* Sn<sub>3</sub>Ge<sub>6</sub>Se<sub>4</sub>S<sub>2</sub>Te<sub>3</sub> (Cm): PBE (remark: doubtful) hole effective mass (harmonic mean over directions) 0.200 m₀
* SiGe (P1), As<sub>Ge</sub> (site 6 of 6), 1 in every 24 substituted: PBE calculated largest gap near E<sub>F</sub> 0.438 eV, calculated HOMO-LUMO gap 0.000 eV [experiment: Si0.5Ge0.5 (alloy, amorphous): optical gap 1.43 eV (film, hydrogenated a-Si,Ge:H, about 50 at.% Ge, magnetron sputtered, Tauc plot)]
* Ga<sub>2</sub>AlP<sub>2</sub>As (Cm), (010)-oriented surface, 3.9 Å thick layer: revPBE+D3(BJ) ionization energy 5.36 eV
* CuAu-type LiBi, Zn<sub>Li</sub>, 12.5% Zn-doped: vdW-DF-C09 (remark: doubtful: differences from other cells or methods may come from unequal k-meshes, smearings or other settings) average DOS within approximately ±0.4 eV of the Fermi level 0.358 states/eV per atom
* BaSrHfZrO6 (Pmmm): PBE theoretical density 6.678 g/cm^3, mean nearest-neighbor separation 2.260 angstrom, cell parameter a 4.186 angstrom, lattice constant b 5.922 angstrom, c 5.925 angstrom, Ba–neighbour distance averaged over the 12 closest atoms 2.973 angstrom
* In5P3Bi2 (I-4m2), (100) surface, 8.8 Å film: MACE-MPA-0 (machine-learned potential) specific surface energy 0.35 J/m²
* SnSSe (Imma), (110) surface, 8.0 Å film: PBE+D3(BJ) (remark: doubtful: it includes the strain energy of another functional's geometry) specific surface energy 0.49 J/m²
* Ta<sub>2</sub>Nb<sub>3</sub>N<sub>5</sub> (P-6m2), neutral V<sub>Nb</sub> (site 1 of 2), 40-atom simulation cell: r2SCAN average DOS within approximately ±0.4 eV of the Fermi level 0.199 states/eV per atom
* ThAgPO (P4/nmm), neutral V<sub>Th</sub>, relative to the pure elements, supercell of 32 atoms: r2SCAN+SOC (remark: doubtful: it includes the strain energy of another functional's geometry) defect formation enthalpy ΔH<sub>f</sub> 8.09 eV
* Si<sub>3</sub>H, nanosheet, Br substituted for the outermost H atoms: HSE06 ionization energy 5.91 eV
* LiZn (P4/mmm), neutral Zn vacancy, 32-atom cell: PBEsol average DOS within approximately ±0.4 eV of the Fermi level 0.299 states/eV per atom
* WMoSe<sub>2</sub>Te<sub>2</sub> (P-6m2), neutral H<sub>i</sub>, 24-atom simulation cell: rev-vdW-DF2 max. displacement of host atoms 0.038 angstrom